First-principles data

With r2SCAN meta-GGA, we obtain for an Os substitutional on Ir in IrAl [Pm-3m] a partial charge on osmium from Bader analysis of -2.46 e, an Os site moment, m(Os) of 0 μB, an Ω_rel of -0.7 Å3, a shortest Os-Al interatomic distance of 2.57 Å and a shortest Os-Ir interatomic distance of 3.01 Å.